Simulation summary

We ran ωB97M-V/SMD//B3LYP-D4 on the second intermediate of In-As bond breaking in the aqueous etching of InAs by HCl (modeled with the In(OH)$_2$(H$_2$O)-AsH$_2$ cluster) (3 further explicit waters, etchant at 1 mol/L, its parts already together, a path on which the metal first binds the new group; at this point: with the bond whole and a new group other than water on the metal) and found that its Wiberg bond index of the newly formed In–Cl bond is 0.60.